Simulation summary

breakup of the free In(SH)$_2$⁻ ion into separated In(SH) and SH⁻ fragments
functional: ωB97M-V//ωB97X-D3(BJ)
remark: not checked against measurements
ΔE$_{diss}$(0 K): 1.77 eV

gas-phase reaction HfCp2Cl2 + SiH3OH → Hf(OSiH3)Cp2Cl + HCl, second reactant: a molecular model of a lone silanol, in its smallest model; surface modeled: silica
functional: PBE0-D3(BJ)//ωB97X-D3(BJ)
remark: not checked against measurements; the saddle lies below the separated products
ΔH‡ (298 K, singlet path, vs. separated reactants): 2.0 kJ mol⁻¹

purple gold (space group Fm$\bar{3}$m, no. 225), bound C–vacancy pair, with the vacancy on the Al site,, C next to 4 Al and 1 Au, host Au displaced off the lattice sites
functional: DFT-r2SCAN
remark: rough, from a coarse k-mesh
relaxation volume: -9.8 Å³

diffusion of the O vacancy along the (01-12) twin boundary in corundum Al2O3, charge +2
functional: DFT-PBEsol
remark: not checked against measurements; no finite-size charge correction
activation energy for migration along [2$\bar{1}$$\bar{1}$0]: 1.15 eV
activation energy for migration along [01$\bar{1}$$\bar{1}$]: 1.09 eV
excess migration barrier over bulk for the easiest direction: -0.76 eV

heavily N-doped 4H-SiC (P6_3mc) with 2.78% substitution on the Si sublattice (1.3×10²¹ cm⁻³), periodic array of neutral dopants, site beside 4 C (quasi-cubic), at the undoped r2SCAN lattice, site symmetry m, no spin-orbit coupling
functional: LAK on r2SCAN geometries
remark: not checked against measurements; another form is close in energy, and other methods may prefer it; the valence band edge is ill-defined
calculated mean energy of the minority-spin N p level in the gap (above the valence band edge): 2.36 eV
calculated bottom of the minority-spin N p level in the gap (above the valence band edge): 2.22 eV
calculated top of the minority-spin N p level in the gap (above the valence band edge): 2.54 eV
filling of the minority-spin N p level in the gap: 0.0 %
share on N of the minority-spin N p level in the gap: 29 %

surface reaction *SiO → *O + *Si on the Mo(110) surface already carrying 10.7 oxygen atoms per nm², 1.12 nm² cell
functional: rev-vdW-DF2
remark: not checked against measurements; the layer has a lower arrangement that the search missed
Δ$_r$E for separately adsorbed species: -0.34 eV

Σ31 (7-32)[11-2] symmetric tilt grain boundary in bcc Nb
functional: PBEsol + Landauer transport
remark: the same calculation in r2SCAN missed its lab check
specific resistance: 0.513 fΩ m²
electron reflection coefficient R (mean): 49.6 %
ballistic Landauer conductance per unit area: 0.9665 ×10¹⁵ S/m²

InP (F-43m) with Se replacing 3.7% of the P atoms (7.3×10²⁰ cm⁻³), periodic array of neutral dopants, at the undoped r2SCAN+rVV10 lattice, no spin-orbit coupling
functional: DFT-r2SCAN
remark: not checked against measurements
doping-induced valence band edge shift (aligned at the host cores): -0.062 eV
unfolded weight at the valence band edge E$_v$: 98 %
selenium character of the valence band edge: 1.6 %
CBM shift upon doping, with host-core alignment: -0.099 eV
CBM spectral weight: 97 %
fraction of the conduction band edge state on selenium: 2.1 %

reaction Ru(cyclo[C(CHCH3)CHCHCHCH])(dmpd)* → Ru(dmpd)* + cyclo[C(CHCH3)CHCHCHCH]* on Ru(10-11), dmpd: 2,4-dimethylpentadienyl
functional: harmonic transition-state theory on rev-vdW-DF2
remark: this method missed its lab check on barriers; the barrier may be too low, as DFT didn't follow the whole path; the saddle is mainly another motion than the bond's breaking
log10 of the reverse rate constant in s⁻¹ at 300 °C, per site at unit coverages: 1.3

isolated slab with 8 metal-atom layers built from bulk ferroelectric Pca21 Hf$_{0.5}$Zr$_{0.5}$O$_2$ in the (101) orientation, polar axis c, Hf and Zr in alternate planes, 1×2 cell, with 1 × (OH⁻ added on the positive face and H⁺ added on the negative face) per 74 Å² cell
functional: r2SCAN+rVV10
remark: not checked against measurements
interlayer relaxation between cation layers 7 and 8 relative to the bulk (numbered from the positive polar surface): -10.5 %

erbium-doped TiO$_2$ anatase with interstitial hydrogen (1 Er in place of Ti and 1 H_int in 8 formula units), lowest arrangement found, stress-free, space group P1, the ideal anatase cell's axes a ≤ b
functional: DFT-PBEsol
remark: not checked against measurements; functionals disagree on whether it's polar; includes local shifts around the defects
avg. Ti polar shift ∥ a: 0.006 Å
average polar displacement of Ti along b: 0.043 Å
c component of the average Ti polar displacement: 0.034 Å

Lu-doped wurtzite GaN with Lu on 16.7% of cation sites, (0001) film at -2% biaxial strain, one quasi-random Ga40Lu8N48 cell
functional: r2SCAN+rVV10
remark: this method missed its lab check
ordinary component of the high-frequency dielectric tensor, E ⊥ c: 5.55
extraordinary component of the high-frequency dielectric tensor, E ∥ c: 5.79

L12 Pt$_3$Ag
functional: DFT-r2SCAN
lattice parameter a: 3.9686 Å
observed: a = 3.9 Å (AuCu3 I type (L1_2))

dicopper oxide (space group Pn$\bar{3}$m, no. 224), platinum-for-copper substitution
functional: G₀W₀@r2SCAN + r2SCAN relaxation energies
remark: not converged with the cell's size; spin-orbit coupling matters here, and is left out; less sure for a partly filled d or f shell; a doubtful quasiparticle; not checked against measurements
donor level (+/0) above E$_v$: 0.18 eV

gas-phase reaction ZrPh(NMe2)3 → Zr(NMe2)3 + Ph
functional: r2SCAN-D4//PBE0-D3(BJ)
remark: not checked against measurements
bond dissociation enthalpy at 298 K: 327.4 kJ mol⁻¹

amorphous InGaZnO4, In atom (with a share of the trapped electrons; neighbours O at 2.09, 2.11, 2.18 and 2.39 Å; nearest metal In at 2.68 Å; 4.05 Å from the defect) at interstitial H (charge -1; as a hydroxyl; nearest metals Ga at 2.5 Å, Zn at 2.7 Å, In at 3.0 Å, In at 3.2 Å and Zn at 3.6 Å)
functional: r2SCAN ΔSCF
remark: not checked against measurements; a learned potential made the glass; metals trap two of the electrons, and in HSE06 such forms are almost never as stable as charge +1; includes a lasting rearrangement of the glass; without the cell's charged background, about 0.2 eV higher per unit of positive charge
ΔE$_B$(In 3d) with respect to the pristine-film In average: -0.29 eV